Calculated properties

According to DFT (PBE), Mn3MgO4 (P-4m2) has a formation energy of -1.68 eV per atom.